{"compound": "HfSi growth by thermal ALD from sequential pulses of HfBr₄ and SiH₄ on Si-terminated HfSi(210) (indexed with b < c < a)", "system": "doses: 10 Pa for 2 s then 100 Pa for 10 s, with 5 s purges", "method": "a mean-field microkinetic model on RPBE//rev-vdW-DF2 (worse than guessing on published processes)", "remark": "this model missed its lab check; some by-products' volatility is assumed; no growth of HfSi; that may be false, as this functional puts deposition too far uphill", "net Hf deposition per ALD cycle at 100 °C [atoms/nm²]": 0.00, "net Si deposition per ALD cycle at 100 °C [atoms/nm²]": 0.00, "net Hf deposition per ALD cycle at 200 °C [atoms/nm²]": 0.00, "net Si deposition per ALD cycle at 200 °C [atoms/nm²]": 0.00, "net Hf deposition per ALD cycle at 300 °C [atoms/nm²]": 0.00, "net Si deposition per ALD cycle at 300 °C [atoms/nm²]": 0.00}
{"compound": "thermal ALD of HfN on Hf/N-terminated HfN(100) from HfF4, then NH3", "system": "doses: 10 Pa for 2 s then 100 Pa for 10 s, with 5 s purges", "method": "a mean-field microkinetic model on optB88-vdW//rev-vdW-DF2 (worse than guessing on published processes)", "remark": "this model missed its lab check; the model lacks some of a nitride's states, so a lack of growth may be false; saturation is unsure, as dense layers rebuild the surface; no growth of HfN; that may be false, as this functional puts deposition too far uphill", "net Hf deposition per ALD cycle at 100 °C [atoms/nm²]": 0.00, "net N deposition per ALD cycle at 100 °C [atoms/nm²]": 0.00, "net Hf deposition per ALD cycle at 200 °C [atoms/nm²]": 0.00, "net N deposition per ALD cycle at 200 °C [atoms/nm²]": 0.00, "net Hf deposition per ALD cycle at 300 °C [atoms/nm²]": 0.00, "net N deposition per ALD cycle at 300 °C [atoms/nm²]": 0.00}